Simulation summary

- pristine α-Al2O3(0001), surface Al atom (bonded to 3 O, and to O of the adsorbate; 0.4 Å above the adsorbate-free surface's top heavy atom) beside reacted acetylacetone (enol) (split into C5H7O2 (on Al) and H (on O)), 0.73 nm⁻² coverage: HSE06 ΔSCF on r2SCAN+rVV10 geometries (remark: other products may be lower) Al 2p3/2 core-level shift with respect to the substrate line -0.03 eV